Calculated properties

According to PBEsol on rescaled r2SCAN geometries (VASP), substitutional Be on the Al site at the (111) intrinsic stacking fault in AlN (aluminium nitride) (F$\bar{4}$3m) (charge -1) (remark: not checked against measurements; uncertain by about 0.02 eV from the potential step across the fault) has a dopant segregation energy at the site closest to the fault plane, taken from the side of the polar fault with the lower dopant energy, negative values meaning segregation is favored of 0.233 eV and a dopant segregation energy at the most favorable site near the fault, taken from the side of the polar fault with the lower dopant energy, negative values meaning segregation is favored of 0.007 eV.
According to optB88-vdW//rev-vdW-DF2, the surface reaction N$_{2}$O_ads → NO_ads + N_ads on Ir(111) with 2.9 × 10¹⁴ cm⁻² of preadsorbed PF$_{3}$ (1.03 nm² cell) (remark: not checked against measurements) has a reaction energy with each species adsorbed separately of -1.08 eV.
At the LAK on r2SCAN geometries level, an O atom (bonded to 3 In and 1 Zn; 2.98 Å from the defect) at an O vacancy (charge +2; the missing O was bonded to 2 In, 1 Ga and 1 Zn; nearest metals In at 2.4 Å, In at 2.5 Å, Ga at 2.6 Å, Zn at 2.9 Å and Zn at 3.0 Å) in amorphous In-Ga-Zn oxide (In:Ga:Zn = 3:2:1) (remark: such values missed their lab check; a learned potential made the glass) shows a ¹⁷O quadrupolar coupling constant C_Q of -3.28 MHz.
At the DD-r2SCAN level, S on Si's site next to Sb on Si's site in diamond cubic Si (Fd-3m) (net spin 0 μB at charge +1 and 1 μB at charge 0) (remark: it has rearranged away from the named sites; such values missed their lab check) shows a free-to-bound emission linewidth at 0 K (electron capture in charge state +1) of 0.07 eV and an emission FWHM at 0 K for hole capture in charge state 0 of 0.08 eV.